DFT results

Calculations on a V_O defect in the vicinity of the interface between HfO₂/SiO₂ and Si₀.₇₅Ge₀.₂₅(001) coherently strained to Si (2.6 Å into the amorphous SiO2 from interface 1, the upper (001) face of Si0.75Ge0.25 against SiO2, total charge 0, reaction: among the atoms of Si-Si + a free H atom, a step that breaks Si-H and forms Si-Si and Si-H) with HSE06 (remark: one path at one site in one model; not checked against measurements) yield an energy of the final state relative to the neutral site alone and a free H atom of -2.66 eV.